formula, symmetry, case, functional, remark, result, lab value
Ti2C (titanium carbide), P-3m1, "neutral point defect C_{i}, titanium-rich, 27 atoms/cell", DFT (LDA), doubtful: it includes the strain energy of another functional's geometry, ΔEf -0.08 eV, -
Al5As2Sb3, R3m, "neutral point defect V_{Al} (site 5 of 5), supercell size: 40 atoms, reference: pure elements", r2SCAN+D3(BJ)-ATM, doubtful, ΔEf 2.85 eV, -
V4AlSe8 (vanadium aluminum selenide), F-43m, "point defect Sn_{V}, 1 in every 8 substituted", DFT (PBEsol), -, maximum atom-resolved spin moment 1.450 Bohr magnetons, -
B3N6NaPbSr3, R-3m, -, DFT (r2SCAN), -, orientationally averaged effective hole mass (harmonic average) 0.756 mₑ; G_VRH 42.79 GPa; polycrystalline Young's modulus (Hill) 108.9 GPa; νH 0.272; longitudinal wave speed cL in a polycrystal 5.388 km/s; aggregate shear-wave velocity VS 3.013 km/s, -
Pt3S4Te2, C2/m, -, DFT (PBEsol), -, formation energy per atom -0.38 eV/atom, -
Au2BaSe4Si, I222, "point defect Ga_{Si}, 1 in every 4 substituted", hybrid DFT (HSE06), doubtful: it includes the strain energy of another functional's geometry, substitutional energy 0.30 eV, -
YAM (Al2O9Y4), -, "neutral point defect V_{O} (site 4 of 9), supercell size: 60 atoms, reference: pure elements", hybrid DFT (HSE06), -, ΔEf 6.28 eV, -
GeO8SiU2, I-4, "point defect N_{O} (next to 1 Ge), with 12.5% nitrogen", hybrid DFT (HSE06), -, total magnetization of the cell 3 Bohr magnetons, -
Pd-Au-Ag-Sn compound Pd3Au4AgSn8, P-3m1, "neutral point defect Ag_{Au} (next to 2 Pd and 6 Sn), supercell size: 48 atoms, reference: pure elements", DFT (PBEsol), -, ΔEf 0.44 eV, -
AsGa2InSb2, P3m1, "neutral point defect As_{Ga} (next to 4 Sb), supercell size: 24 atoms, reference: pure elements", SevenNet-l3i5 (machine-learned potential), -, ΔEf 1.05 eV, -
MgCd2Te3 (magnesium cadmium telluride), Cm, "neutral point defect V_{Te} (site 5 of 6), simulation box of 36 atoms", DD-RSH-CAM, -, calculated largest spacing between adjacent energy levels near the Fermi level 2.023 eV; calculated HOMO-LUMO energy gap ΔEHL 2.023 eV, -
full-Heusler AlCo2Fe, -, "point defect Sn_{Co}, 1 in every 16 substituted", MS-PBEl, -, density of states N(E) averaged over approximately EF ± 0.4 eV 0.300 states/eV per atom; spin polarization near the Fermi level 25.01 %; total magnetization of the cell 41.09 Bohr magnetons; maximum atom-resolved spin moment 2.888 Bohr magnetons, -
At2Cd, P-3m1, "isolated sheet, 1 monolayer", rev-vdW-DF2, -, E_vac − E_CBM 4.08 eV, -
CsBeBr3 (cesium beryllium bromide), Cmc2_1, -, TM, -, conduction-band effective mass 0.37 mₑ, -
Ag3AuSn4Sb4, P-43m, -, optB88-vdW, -, highest Gamma-point phonon wavenumber of the calculated cell 117.5 cm-1; excess enthalpy over a mechanical mixture of F-43m AgSnSb and F-43m AuSnSb 1.328 meV/atom, -
Zr-Ti-Ni compound ZrTi3Ni8, Immm, -, DFT (PBEsol), doubtful: the cell and its end members may not have kept one structure, excess enthalpy over a mechanical mixture of I4/mmm TiNi2 and I4/mmm ZrNi2 12.80 meV/atom, -
Heusler Co2GeMn, -, "point defect Al_{Mn}, with 12.5% aluminum", DFT (r2SCAN), -, a-axis lattice constant 5.686 Å; average distance from the impurity site to the 8 nearest atoms 2.450 Å; change in average atomic volume 0.034 %, -
MgCdHgTe3 (magnesium cadmium mercury telluride), Cm, "(010)-oriented surface, film 4.6 angstroms in thickness", DFT (LDA), -, E_vac − E_CBM 3.57 eV, -
AlGaSSe2, Cc, "neutral point defect V_{Se} (next to 2 Al and 1 Ga), supercell size: 30 atoms, reference: pure elements", r2SCAN+D3(BJ), doubtful: it includes the strain energy of another functional's geometry, ΔEf 3.63 eV, -
orthorhombic PtSi (110), Pnma, film 4.5 angstroms in thickness, HISS, -, WF 5.17 eV, PtSi (Pnma): work function = 5.4 eV (approximate mid-value of reported values)
ScIn2AlN4, Amm2, "Mg substituting for Sc, 1 in 4", HISS, -, calculated largest spacing between adjacent energy levels near the Fermi level 1.586 eV; calculated HOMO-LUMO energy gap ΔEHL 1.030 eV; total magnetization of the cell 1 Bohr magnetons; maximum atom-resolved spin moment 0.384 Bohr magnetons, -
MnAu3, P63/mmc, "(0001) surface, 11.7 Å film", SevenNet-l3i5 (machine-learned potential), not the ground state, surface formation energy 0.65 J m-2, -
Ru (0001), R-3m, film 4.3 angstroms in thickness, HISS, -, density of states N(E) averaged over approximately EF ± 0.2 eV 0.817 states/eV per atom, -
VTaC2 (vanadium tantalum carbide), -, "film, in (100) orientation,, thickness ≈ 13 Å, Cr substituted for the outermost V", DFT (PBEsol), -, WF 4.27 eV, -
Zr2GaC (zirconium gallium carbide), P6_3/mmc, -, SevenNet-0 (machine-learned potential), -, G_VRH 42.06 GPa; polycrystalline Young's modulus (Hill) 113.0 GPa; elastic stiffness constant C11 171.5 GPa; elastic stiffness constant C12 81.13 GPa; elastic stiffness constant C13 101.5 GPa; elastic stiffness constant C33 174.9 GPa, -
Co-Pt-Cu compound CoPt4Cu5, P-1, "(001)-oriented surface, film 11.3 angstroms in thickness", PBEsol+DMFT, -, calculated band gap 0.00 eV, -
CsCrI3 (cesium chromium iodide), Pbcn, "point defect Te_{I} (site 1 of 2), 1 in every 24 substituted", BLYP, doubtful: it includes the strain energy of another functional's geometry, substitutional energy 0.87 eV, -
Nb3CrAl2C2 (niobium chromium aluminum carbide), P3m1, -, PET-OMat-S (machine-learned potential), -, G_VRH 104.3 GPa; polycrystalline Young's modulus (Hill) 257.0 GPa; elastic stiffness constant C11 289.1 GPa; elastic stiffness constant C12 82.52 GPa; elastic stiffness constant C13 109.7 GPa; elastic stiffness constant C33 254.6 GPa, -
SrAu2SiSe4, I222, -, DFT (PBEsol), without LO-TO splitting, highest-frequency Γ mode without LO–TO splitting 403 cm-1, -
MgCoO3 (magnesium cobalt oxide), R-3, "(0001)-oriented surface, film 9.0 angstroms in thickness", hybrid DFT (HSE06), -, maximum atom-resolved spin moment 1.040 Bohr magnetons, -
NbS3SeW, Pm, "isolated sheet, 1 monolayer", rVV10, doubtful, WF 5.69 eV, -
Hf-Zr-Al compound HfZrAl4, F-43m, "neutral point defect V_{Zr}, supercell size: 24 atoms, reference: pure elements", hybrid DFT (HSE06), doubtful: it includes the strain energy of another functional's geometry, ΔEf 3.30 eV, -